Simulation summary

Calculations on Ni substituting for Cu at the Σ5 (310)[001] symmetric tilt grain boundary in fcc Cu (one Ni atom per 0.20 nm² of boundary, pulled along its normal at 0 K with the lateral lattice held, 40-site bicrystal 3.6 Å across at its narrowest with boundaries 12 Å apart) with PBEsol (remark: not checked against measurements; the boundary hardly binds this guest, so it's unlikely to reach this coverage; too small to tell from the scatter between runs) yield a change in ideal tensile strength relative to the clean grain boundary of 0.2 %.